Simulation summary

Task: estimate the r²SCAN+rVV10 result for BaWO₄(101) (I4₁/a) with a CaMg₂Bi₂(101̄1) (P3̄m1) overlayer, fit 2.
Answer: W_sep 0.601 J/m^2, minimum atom–atom distance between film and substrate 1.98 Å and interface dipole potential step ΔV 2.06 eV

Task: estimate the r²SCAN result for lanthanum nickel gallium silicide (La₂NiGaSi₂) in Imm2.
Answer: bulk modulus 89 GPa

Task: estimate the r²SCAN+rVV10 result for ZrO₂(001) (P4₂/nmc) with a CaSnO₃(010) (Pnma) overlayer.
Answer: W_sep 1.77 J/m^2, minimum atom–atom distance between film and substrate 2.00 Å and interface dipole potential step ΔV -1.07 eV

Task: estimate the r²SCAN+rVV10 with HSE06 band edges result for Al(110) (Fm3̄m)/Li₃Sb(111) (Fm3̄m), fit 2 (remark: this method failed a lab check: a barrier's change between two metals on one substrate).
Answer: ΦBn 0.693 eV and ΦBp 0.335 eV

Q: What does HSE06 + spin-orbit coupling give for the In0.375Ga0.625As0.5625Sb0.4375/InSb0.0625As0.9375 heterojunction, (110) orientation, at the in-plane lattice constant of InSb0.0625As0.9375?
A: The CBO (InSb0.0625As0.9375 relative to In0.375Ga0.625As0.5625Sb0.4375) is -0.260 eV, the VBO (In0.375Ga0.625As0.5625Sb0.4375 relative to InSb0.0625As0.9375) is 0.312 eV, the calculated Eg(In₀.₃₇₅Ga₀.₆₂₅As₀.₅₆₂₅Sb₀.₄₃₇₅) is 0.155 eV and the calculated Eg(InAs₀.₉₃₇₅Sb₀.₀₆₂₅) is 0.207 eV.

Task: estimate the a dielectric-dependent hybrid + spin-orbit coupling result for the β-Ga₁.₇₅Al₀.₂₅O₃/β-Ga₂O₃ heterojunction, (2̄01) orientation, at the in-plane lattice constant of β-Al₀.₅In₀.₂₅Ga₁.₂₅O₃.
Answer: CBO (β-Ga2O3 relative to β-Ga1.75Al0.25O3) -0.170 eV, calculated Eg(β-Ga1.75Al0.25O3) 5.14 eV and calculated Eg(β-Ga₂O₃) 4.98 eV

Task: estimate the r²SCAN+rVV10 with HSE06 band edges result for NdOBr(001) (P4/nmm) on a BaSnO₃(100) (Pm3̄m) substrate, fit 2 (remark: 4f levels left out).
Answer: VBO (NdOBr relative to BaSnO₃) -1.27 eV and CBO (NdOBr relative to BaSnO₃) 1.65 eV

Q: What does the Bethe-Salpeter equation (on r²SCAN's bands) give for rubidium lanthanum sulfide (RbLaS₂) in R3̄m (gap: G0W0)?
A: The BSE binding energy of the lowest singlet exciton is 0.530 eV, the energy offset ΔE of the lowest optically bright exciton from the lowest singlet state is 0.000 meV, the energy of the first non-dark singlet exciton relative to the lowest singlet is 0.000 meV, the total oscillator strength f_tot of the first bright exciton is 0.18 per nm³, the f_osc (first bright exciton, optimal polarization) is 0.3 per nm³ and the ΔEST is 136.9 meV.

Q: What does r²SCAN+rVV10 give for GdAlO₃(110) (Pnma) with a Mg(101̄0) (P6₃/mmc) overlayer (remark: this method failed a lab check: work of separation)?
A: The W_sep is 1.24 J/m^2.

Q: What does r²SCAN+rVV10 with HSE06 band edges give for SiC(110) (F4̄3m) on a SrN₂O₆(110) (Pa3̄) substrate?
A: The VBO (SiC relative to SrN₂O₆) is 3.81 eV and the CBO (SiC relative to SrN₂O₆) is 0.256 eV.

Task: estimate the r²SCAN+rVV10 result for YAlO₃(110) (Pnma) with an Au(111) (Fm3̄m) overlayer, fit 3.
Answer: minimum atom–atom distance between film and substrate 2.27 Å and interface dipole potential step ΔV 1.07 eV

Task: estimate the r²SCAN+rVV10 with HSE06 band edges result for PtAs₂(100) (Pa3̄) on a LaAsTe(101) (Pnma) substrate.
Answer: VBO (PtAs₂ relative to LaAsTe) -0.165 eV and CBO (PtAs₂ relative to LaAsTe) 0.0950 eV